{"compound": "CaSiAs2", "space_group": "I-42d", "method": "PBEsol0", "calculated direct band gap [eV]": 2.609}
{"compound": "Ga5P4Sb", "space_group": "Imm2", "system": "+1% biaxial strain in the (100) plane", "method": "DD-r2SCANH", "calculated direct band gap [eV]": 1.379}
{"compound": "KScGeBr3Cl3", "space_group": "P1", "method": "LAK", "calculated direct band gap [eV]": 3.313}
{"compound": "RbKS", "space_group": "F-43m", "method": "r2SCAN", "calculated direct band gap [eV]": 2.832}
{"compound": "Li2HgSiS2Se2", "space_group": "Fmm2", "method": "HISS+SOC", "calculated direct band gap [eV]": 3.030}
{"compound": "Al5P4As", "space_group": "I-4m2", "method": "DD-RSH-CAM", "calculated direct band gap [eV]": 2.532}
{"compound": "ScGa5N6", "space_group": "P3m1", "method": "r2SCANh", "calculated direct band gap [eV]": 3.171}
{"compound": "B2NAs", "space_group": "P-4m2", "system": "+1.6% [001] uniaxial strain", "method": "HSE06", "calculated direct band gap [eV]": 0.704, "E(ε) − E(0) [meV per atom]": 3.150, "σ (uniaxial, tension positive) [GPa]": 6.917}
{"compound": "Na2InScS4", "space_group": "P-3m1", "method": "LDA", "calculated direct band gap [eV]": 1.969}
{"compound": "TiS2", "space_group": "R3m", "method": "r2SCAN+rVV10", "remark": "doubtful: the gap is so narrow that the bands may be crossed or inverted", "calculated direct band gap [eV]": 0.966}
{"compound": "Ga2Al3As3Sb2", "space_group": "Imm2", "method": "r2SCAN+SOC", "calculated direct band gap [eV]": 0.934}
{"compound": "PbCd3Se4", "space_group": "Cm", "method": "HSE06", "calculated direct band gap [eV]": 2.176}
{"compound": "RbCuSe", "space_group": "P-6m2", "system": "same cell size and shape as KCuSe", "method": "MN15-L", "calculated direct band gap [eV]": 0.821}
{"compound": "Sr2AuP", "space_group": "R3m", "method": "evGW0@r2SCAN", "calculated direct band gap [eV]": 1.143}
{"compound": "SbNS2Cl6", "space_group": "Immm", "system": "under an applied pressure of 1.5 GPa", "method": "r2SCAN+rVV10", "calculated direct band gap [eV]": 1.920}
{"compound": "Ca2AgInSe4", "space_group": "I-42m", "method": "M06-SX", "calculated direct band gap [eV]": 2.509}
{"compound": "NaAcPb2Se4", "space_group": "I4/mmm", "method": "HSE06", "calculated direct band gap [eV]": 1.328}
{"compound": "HgZn3Se2Te2", "space_group": "R3m", "system": "+2% [1-100] uniaxial strain", "method": "HSE06", "calculated direct band gap [eV]": 0.429, "E(ε) − E(0) [meV per atom]": 2.015, "σ (uniaxial, tension positive) [GPa]": 1.175}
{"compound": "Sr2AgAuO4", "space_group": "C2/m", "method": "HSE06", "calculated direct band gap [eV]": 1.899}
{"compound": "ZrGeO4", "space_group": "I41/a", "method": "HSE06", "calculated direct band gap [eV]": 5.928}
{"compound": "ZnTlAlSe3Te", "space_group": "P1", "system": "-0.5% equibiaxial strain in (001)", "method": "evGW@r2SCAN", "calculated direct band gap [eV]": 1.627}
{"compound": "HfSnGe2O8", "space_group": "Cm", "method": "HSE06", "calculated direct band gap [eV]": 4.754}
{"compound": "SiSn", "space_group": "P-6m2", "method": "M06-SX", "calculated direct band gap [eV]": 0.704}
{"compound": "HfSiO4", "space_group": "P-421m", "method": "revTPSS", "calculated direct band gap [eV]": 3.183}
{"compound": "InGaP2", "space_group": "P3m1", "system": "-2.25% [1-100] uniaxial strain", "method": "LDA", "calculated direct band gap [eV]": 0.578, "measured": "unstrained Ga0.5In0.5P (alloy, F-43m): band gap = 1.98 eV"}
{"compound": "Al2SiSe", "space_group": "I-42d", "method": "DD-RSH-CAM", "calculated direct band gap [eV]": 1.966}
{"compound": "AgAlCl3Br", "space_group": "P1", "method": "HISS+SOC", "calculated direct band gap [eV]": 5.746}
{"compound": "ZrFeRhGa", "space_group": "F-43m", "system": "-0.75% equibiaxial strain in (001)", "method": "HSE06", "remark": "doubtful", "calculated direct band gap [eV]": 0.813}
{"compound": "Al2Se5", "space_group": "I4/m", "method": "HSE06", "calculated direct band gap [eV]": 2.555}
{"compound": "TiRuAl2", "space_group": "F-43m", "system": "+2.4% equibiaxial strain in (001)", "method": "HSE06", "calculated direct band gap [eV]": 0.985}
{"compound": "perovskite KZnF3", "space_group": "Pm-3m", "system": "-1.5% biaxial strain in the (001) plane", "method": "r2SCAN", "calculated direct band gap [eV]": 6.714}
{"compound": "Bi2WO6", "space_group": "Aea2", "system": "-0.75% [010] uniaxial strain", "method": "evGW0@r2SCAN", "calculated direct band gap [eV]": 3.697}